DFT results

## Na<sub>2</sub>ZnH<sub>2</sub>Te (Pmmn, No. 59)
an optimally tuned hybrid (PBE-based, with a spin-orbit correction) results
theoretical excess of the least direct gap over the band gap, by the optimally tuned hybrid: 0.35 eV

## Mg2Al2Si6C7O3 (P-3m1)
an optimally tuned hybrid (PBE-based) results
theoretical excess of the least direct gap over the band gap, by the optimally tuned hybrid: 1.24 eV
tuned share of exact exchange at short range: 21.8 %
spread of the Wannier function that it's tuned on: 2.04 Å²

## wurtzite-derived Zn<sub>3</sub>WN<sub>4</sub>
an optimally tuned hybrid (PBE-based, with a spin-orbit correction) results
theoretical excess of the least direct gap over the band gap, by the optimally tuned hybrid: 0.20 eV

## SrLaInS<sub>4</sub> (Pnma, No. 62)
an optimally tuned hybrid (PBE-based, with a spin-orbit correction) results
theoretical excess of the least direct gap over the band gap, by the optimally tuned hybrid: 0.02 eV

## B6AsP5 (C222)
an optimally tuned hybrid (PBE-based, with a spin-orbit correction) results
theoretical excess of the least direct gap over the band gap, by the optimally tuned hybrid: 0.05 eV

## MgZnAl<sub>4</sub>O<sub>8</sub> (Pmma, No. 51)
an optimally tuned hybrid (PBE-based, with a spin-orbit correction) results
theoretical excess of the least direct gap over the band gap, by the optimally tuned hybrid: 0.02 eV

## ordered Hf<sub>0.75</sub>Zr<sub>0.25</sub>O<sub>2</sub> (P1, No. 1)
an optimally tuned hybrid (PBE-based, with a spin-orbit correction) results
theoretical excess of the least direct gap over the band gap, by the optimally tuned hybrid: 0.07 eV

## RbAlTiO<sub>4</sub> (P-1, No. 2)
an optimally tuned hybrid (PBE-based, with a spin-orbit correction) results
theoretical excess of the least direct gap over the band gap, by the optimally tuned hybrid: 0.00 eV

## SrAgSeF (P4/nmm, No. 129)
an optimally tuned hybrid (PBE-based, with a spin-orbit correction) results
theoretical excess of the least direct gap over the band gap, by the optimally tuned hybrid: 0.00 eV

## GaGeH3CO3 (R-3)
an optimally tuned hybrid (PBE-based, with a spin-orbit correction) results
theoretical excess of the least direct gap over the band gap, by the optimally tuned hybrid: 0.10 eV

## delafossite AgAlO2 (R-3m)
an optimally tuned hybrid (PBE-based, with a spin-orbit correction) results
theoretical excess of the least direct gap over the band gap, by the optimally tuned hybrid: 1.29 eV

## OsSi<sub>2</sub>P<sub>4</sub> (Pc, No. 7)
an optimally tuned hybrid (PBE-based, with a spin-orbit correction) results
theoretical excess of the least direct gap over the band gap, by the optimally tuned hybrid: 0.34 eV

## α-Y<sub>2</sub>TiO<sub>5</sub>
an optimally tuned hybrid (PBE-based, with a spin-orbit correction) results
theoretical excess of the least direct gap over the band gap, by the optimally tuned hybrid: 0.13 eV

## BeTi(AsO4)2 (I-4)
an optimally tuned hybrid (PBE-based, with a spin-orbit correction) results
theoretical excess of the least direct gap over the band gap, by the optimally tuned hybrid: 0.00 eV

## SrCa<sub>2</sub>SnTe<sub>4</sub> (I4/mmm, No. 139)
an optimally tuned hybrid (PBE-based, with a spin-orbit correction) results
theoretical excess of the least direct gap over the band gap, by the optimally tuned hybrid: 0.02 eV

## AcWO<sub>4</sub>Cl (C2/m, No. 12)
an optimally tuned hybrid (PBE-based, with a spin-orbit correction) results
theoretical excess of the least direct gap over the band gap, by the optimally tuned hybrid: 0.32 eV

## Ba4Sb2O (Pnma)
an optimally tuned hybrid (PBE-based, with a spin-orbit correction) results
theoretical excess of the least direct gap over the band gap, by the optimally tuned hybrid: 0.13 eV

## BaSO<sub>4</sub> (Pnma, No. 62)
an optimally tuned hybrid (PBE-based, with a spin-orbit correction) results
theoretical excess of the least direct gap over the band gap, by the optimally tuned hybrid: 0.05 eV

## Cs<sub>3</sub>NbTe<sub>4</sub> (Pnma, No. 62)
an optimally tuned hybrid (PBE-based, with a spin-orbit correction) results
theoretical excess of the least direct gap over the band gap, by the optimally tuned hybrid: 0.00 eV

## Li<sub>4</sub>GaAl<sub>3</sub>Te<sub>4</sub>Se<sub>4</sub> (P1, No. 1)
an optimally tuned hybrid (PBE-based, with a spin-orbit correction) results
theoretical excess of the least direct gap over the band gap, by the optimally tuned hybrid: 0.27 eV

## MgO (P6<sub>3</sub>/mmc, No. 194)
an optimally tuned hybrid (PBE-based) results
theoretical excess of the least direct gap over the band gap, by the optimally tuned hybrid: 0.00 eV
tuned share of exact exchange at short range: 34.3 %
spread of the Wannier function that it's tuned on: 0.87 Å²

## Lu<sub>2</sub>ZnSe<sub>4</sub> (P6<sub>3</sub>mc, No. 186)
an optimally tuned hybrid (PBE-based, with a spin-orbit correction) results
theoretical excess of the least direct gap over the band gap, by the optimally tuned hybrid: 0.00 eV

## BOI (Pnma)
an optimally tuned hybrid (PBE-based, with a spin-orbit correction) results
theoretical excess of the least direct gap over the band gap, by the optimally tuned hybrid: 0.15 eV

## BeGa2SiN4 (I-4)
an optimally tuned hybrid (PBE-based, with a spin-orbit correction) results
theoretical excess of the least direct gap over the band gap, by the optimally tuned hybrid: 0.00 eV